{"formula": "Mo1 Si2", "sg": "#139", "case": "cleavage along a (001) plane doped with S at Si sites, C11b structure with 2.44 S atoms per nm² (equivalently 1 per 4 2D primitive cells), neutral cell, separation between planes 1.33 Å apart, both cleavage faces terminated by Si", "xc": "r²SCAN", "cleavage stress σ at an opening of 0.25 Å (unrelaxed) [GPa]": 24.0, "cleavage stress σ at an opening of 0.45 Å (unrelaxed) [GPa]": 29.7, "cleavage stress σ at an opening of 0.52 Å (unrelaxed) [GPa]": 30.1, "cleavage stress σ at an opening of 0.65 Å (unrelaxed) [GPa]": 29.1, "cleavage stress σ at an opening of 0.9 Å (unrelaxed) [GPa]": 24.2, "cleavage stress σ at an opening of 1.4 Å (unrelaxed) [GPa]": 14.3}
{"formula": "Ir", "sg": "#225", "case": "cleavage along a (111) plane doped with V at Ir sites, vanadium sheet concentration 3.91/nm², equivalent to 1 in every 4 primitive planar cells, neutral supercell, split at an interlayer distance of 2.22 Å", "xc": "r²SCAN", "cleavage stress σ at an opening of 0.25 Å (unrelaxed) [GPa]": 38.2, "cleavage stress σ at an opening of 0.45 Å (unrelaxed) [GPa]": 44.0, "cleavage stress σ at an opening of 0.65 Å (unrelaxed) [GPa]": 41.1, "cleavage stress σ at an opening of 0.9 Å (unrelaxed) [GPa]": 32.9, "cleavage stress σ at an opening of 1.4 Å (unrelaxed) [GPa]": 17.1, "cleavage stress σ at an opening of 2.2 Å (unrelaxed) [GPa]": 4.89}
{"formula": "Ga1 N1", "sg": "#186", "case": "cleavage along a (101̄0) plane doped with In at Ga sites, wurtzite, 1.51 In atoms/nm² (1 per 4 primitive surface cells), charge-neutral supercell, cleaved across an interlayer spacing of 1.84 Å, both faces terminated by Ga and N", "xc": "r²SCAN", "cleavage stress σ at an opening of 0.25 Å (unrelaxed) [GPa]": 31.7, "cleavage stress σ at an opening of 0.45 Å (unrelaxed) [GPa]": 36.5, "cleavage stress σ at an opening of 0.65 Å (unrelaxed) [GPa]": 34.2, "cleavage stress σ at an opening of 0.9 Å (unrelaxed) [GPa]": 27.5, "cleavage stress σ at an opening of 1.4 Å (unrelaxed) [GPa]": 14.4, "cleavage stress σ at an opening of 2.2 Å (unrelaxed) [GPa]": 4.35}
{"formula": "Ba1 O3 Sn1", "sg": "#221", "case": "decohesion between adjacent (110) planes, cubic perovskite, symmetric cleavage that splits one layer's atoms between the two halves, both faces O-terminated", "xc": "r²SCAN", "remark": "this cut was chosen for its relaxed work, and a flat one may break fewer bonds", "cleavage stress σ at an opening of 0.15 Å (unrelaxed) [GPa]": 15.0, "cleavage stress σ at an opening of 0.3 Å (unrelaxed) [GPa]": 22.7, "cleavage stress σ at an opening of 0.45 Å (unrelaxed) [GPa]": 25.7, "cleavage stress σ at an opening of 0.53 Å (unrelaxed) [GPa]": 26.1, "cleavage stress σ at an opening of 0.6 Å (unrelaxed) [GPa]": 25.8, "cleavage stress σ at an opening of 0.8 Å (unrelaxed) [GPa]": 23.8}